Simulation summary

With transition-state theory with Eckart tunneling on PW6B95-D3(BJ)//ωB97X-D3(BJ), we obtain for the gas-phase reaction between MoF5 and CH3 yielding MoF4 and CH3F by abstraction (remark: not checked against measurements) a log10 of the high-pressure-limit rate constant (cm³ molecule⁻¹ s⁻¹) at 100 °C of -14.6, a log10 of the high-pressure-limit rate constant (cm³ molecule⁻¹ s⁻¹) at 200 °C of -14.2, a log10 of the high-pressure-limit rate constant (cm³ molecule⁻¹ s⁻¹) at 300 °C of -13.9 and a log10 of the high-pressure-limit rate constant (cm³ molecule⁻¹ s⁻¹) at 400 °C of -13.6. Calculations on a Si dangling bond (backed by three Si, a centre of the Pb family) near the interface of SiO2 on Si0.75Ge0.25(110) strained to Si (0.9 Å into the Si0.75Ge0.25 from interface 1, total charge 0, reaction: Si• + H2 → Si-H + H) with RPBE (remark: one path at one site in one model; the released atom ends up bonded, not free; the reactants have a lower arrangement; the products have a lower arrangement; the same calculation in HSE06 missed its lab check) yield an energy of the final state relative to the initial state of 0.18 eV. With r²SCAN+rVV10, we obtain for polar orthorhombic (Pca21) HfO2 with Nb on 12.5% of the cation sites and N on 6.25% of the anion sites (stress-free, one quasi-random Hf28Nb4O60N4 cell, lowest unconstrained path found for polarization reversal in 32 formula units) a VTS per cation of 32.66 Å^3 and a calculated band-gap energy (at the transition state) of 2.98 eV. With ωB97X-D3(BJ), we obtain for the transition state of the gas-phase reaction CoCp(CO)2 + SiH(NH2)3 → CoH(CO)2 + Si(NH2)3(cyclo[CHCHCHCHCH]) (triplet path; second reactant: a molecular model of a hydride on nitride; surface modeled: silicon nitride) (remark: another of the model's groups binds in the highest saddle, which may lie too low) a MBO of the extra C–Si bond between the two reactants of 0.16, a Hirshfeld charge of the first reactant fragment of 0.01 e and an α minus β electron population on the first reactant's atoms of 1.88. With harmonic transition-state theory on r²SCAN+rVV10//rev-vdW-DF2, we obtain for the reaction CH3N(CH2)CH2CH2N(CH3)CH3* → CH3N(CH3)CH2CH2NCH3* + CH2* on Si-terminated CoSi2(111) (remark: the same calculation in rev-vdW-DF2 missed its lab check on barriers) a base-10 logarithm of the forward reaction rate constant in s⁻¹ at 200 °C of 8.2, a base-10 logarithm of the forward reaction rate constant in s⁻¹ at 300 °C of 9.1, a base-10 logarithm of the forward reaction rate constant in s⁻¹ at 400 °C of 9.8 and a log10 kb (s⁻¹ per site, unit coverages) at 300 °C of 1.8. With PBE0-D3(BJ), we obtain for the gas-phase reaction ZnH(OSiMe3) → ZnH + OSiMe3 a Zn-O bond length to the leaving ligand in the reactant of 1.748 Å, a total bond order to the leaving ligand (Wiberg-Mayer analysis) of 0.35, a relaxed bond force constant k_relaxed for the bond that dissociates of 369 N/m, a Bader fragment charge of the leaving ligand before dissociation of -0.66 e and an unrelaxed electronic dissociation energy of 450 kJ mol⁻¹. Calculations on the hydrogen-silicon pair (H_i–Si_N) in β-Si3N4 (q = 0, point group C1, approximately Cs) with HSE06 at r²SCAN's lattice yield a length of the defect's H-Si bond of 1.479 Å. Calculations on a Zn atom (neighbours O at 1.86, 2.01, 2.03 and 2.12 Å; nearest metal Ga at 2.77 Å) in glassy InGaZnO4 (pristine, quenched model 1) with HSE06 ΔSCF on r²SCAN geometries (remark: not checked against measurements; a learned potential made the glass) yield a Zn 2p core-level binding energy shift relative to the Zn average in the defect-free film of 0.63 eV.